Calculated properties

Hf3TaSb4 (R3) | mBEEF (remark: doubtful) | energy of mixing from HfSb and TaSb in the P213 structure: -3.716 meV/atom
In3BP4 (Pmm2) | r2SCAN+D3(BJ) | hole mass (harmonic mean over directions): 0.175 m_e
GaAl2P3 (P21), Pb_Ga center, 1 in every 4 substituted | DFT (r2SCAN) | calculated widest gap near the Fermi level: 0.933 eV | calculated gap between filled and empty levels: 0.000 eV
Sr3Sc2O5Te (P4/mmm), P_O center (4-fold site), 10% P doping | DFT (r2SCAN) | lattice constant c: 11.59 Å | mean distance from the doped site to its 2 nearest neighbours: 2.465 Å | change in volume per atom: 7.310 %
Au3Al2 (R-3m), neutral Al_Au center (12-fold site), 35-atom host supercell, Au-rich regime | r2SCAN+SOC (remark: doubtful: it includes the strain energy of another functional's geometry) | formation energy: 0.70 eV
Ca2GeSiN4 (I-4), Bi_Si center, 1 in every 4 substituted | hybrid DFT (HSE06) | calculated widest gap near the Fermi level: 1.396 eV | calculated gap between filled and empty levels: 0.987 eV | net spin moment of the cell: 1 μB | largest spin moment on one atom: 0.167 μB
SrAu2AgZn2 (P-3m1) | DFT (PBEsol) | volume: 20.0 Å³ per atom
In5Ga3Te4Se4 (Cm) | r2SCAN+D3(BJ) | mean spacing of the layers: 5.064 Å
VMo(110) (Fd-3m), 10.8-Å-thick slab | hybrid DFT (HSE06) | work function: 4.71 eV
NaMgCuF6 (P312), (11-20) surface, 5.1 Å film | DFT (PBEsol) | calculated smallest direct gap: 0.580 eV
NiCuZnAl(110) (P4mm), 6.1-Å-thick slab | DFT (r2SCAN) | work function: 4.76 eV
rock-salt chromium mononitride (Fm-3m), Al_Cr center, 1 in every 16 substituted | DFT (r2SCAN) (remark: not the ground state) | density of states within about 0.4 eV of the Fermi level: 0.517 states/eV per atom | spin polarisation near the Fermi level: 74.36 % | net spin moment of the cell: 42.17 μB | largest spin moment on one atom: 2.744 μB
MgHfCuZn(110) (F-43m), 6.7-Å-thick slab | DFT (r2SCAN) | work function: 4.33 eV
Sc2In2AlGa2N7 (Cm) | TPSS | electron effective mass: 0.20 electron masses
AuCu3-type YPd3(111), 11.7-Å-thick slab | MEAM (force field) | surface energy: 2.45 J/m²
Ru2Co (P-6m2) | HSEsol | density of states within about 0.2 eV of the Fermi level: 0.535 states/eV per atom | spin polarisation near the Fermi level: -20.37 % | largest spin moment on one atom: 2.193 μB
Zr6RuIn2 (P-62m) | PET-MAD-S 1.6 (machine-learned potential) | bulk modulus: 95 GPa
Mg2YSnN (P4/mmm), neutral C interstitial, 30-atom cell | r2SCAN+D3(BJ)+SOC | density of states within about 0.4 eV of the Fermi level: 0.094 states/eV per atom
NbPd5Ag2 (I4/mmm), Pt substituting for Pd (next to 4 Ag, 2 Nb and 6 Pd), 1 in 20 | hybrid DFT (HSE06) (remark: doubtful: it includes the strain energy of another functional's geometry) | substitution energy: -0.17 eV
SrMn2F6 (P-31m), (10-11) surface, 7.0 Å film | optB88-vdW | ionization energy: 4.53 eV
ZrCu2Si2(100) (I4/mmm), 5.6-Å-thick slab | hybrid DFT (HSE06) | calculated band gap: 0.00 eV
Y3FeAl3Sn2(10-10) (P-62m), 12.4-Å-thick slab | DFT (PBEsol) | surface energy: 1.21 J/m²
Hf4B3C (Pm-3m) | v2-sregTM | density of states within about 0.4 eV of the Fermi level: 0.454 states/eV per atom
NaAlP2Se6, neutral V_Na center in a sheet, 40-atom cell, μ_i = μ_i(pure element) | r2SCAN+D4 (remark: doubtful: it includes the strain energy of another functional's geometry) | formation energy: 3.54 eV
Mn2Ni3Ge (R-3m), neutral Ni_Ge center, calculated in a cell of 24 atoms | DFT (r2SCAN) | mean outward shift of the defect site's first shell of neighbours: 0.006 Å | largest shift of a host atom: 0.088 Å
Sc3SnCN (P-3m1), neutral Sc_Sn center, calculated in a cell of 36 atoms | DFT (r2SCAN) (remark: doubtful: the average over energy may be far from the value at the Fermi level itself, and can even change the other way) | density of states within about 0.4 eV of the Fermi level: 0.389 states/eV per atom
MnFe5CoNi (Immm), neutral H_i center, calculated in a cell of 32 atoms | r2SCAN+rVV10 | density of states within about 0.4 eV of the Fermi level: 0.653 states/eV per atom | spin polarisation near the Fermi level: -46.13 % | net spin moment of the cell: 77.49 μB | largest spin moment on one atom: 3.047 μB
NiAuIn4 (P4/mmm), neutral V_Au center, 24-atom cell, μ_i = μ_i(pure element) | r2SCAN+SOC | formation energy: 1.38 eV
Ru2PtCuAl2 (P4/mmm) | PET-MAD-S 1.6 (machine-learned potential) | bulk modulus: 198 GPa
Hf4Ir4Co2Ni2Al3Ga (Fmm2) | DFT (r2SCAN) | density of states within about 0.4 eV of the Fermi level: 0.409 states/eV per atom | spin polarisation near the Fermi level: 27.29 % | largest spin moment on one atom: 1.402 μB
Zr3GaO (Cmcm), neutral V_Ga center, 30-atom cell, μ_i = μ_i(pure element) | DFT (r2SCAN) | formation energy: 3.08 eV
YZrCo2 (P4/mmm), (110) surface, 4.5 Å film | DFT-LDA | largest spin moment on one atom: 0.000 μB